Calculations on rhombohedral MgMnO3 (R3c) with r2SCAN+U yield a density of 4.47 g cm⁻³ and a formation energy with respect to competing phases of 62 meV per atom.
Calculations on monoclinic Na3RuO4 (P2/c) with r²SCAN yield a net spin moment of 0.00 μB per atom.
Calculations on hexagonal UMgGa (P-62m) with r²SCAN yield a cell volume per atom of 23.1 Å³/atom.
Calculations on hexagonal CeMgAg (P-62m) with GGA-PBE yield a cell volume per atom of 25.2 Å³/atom.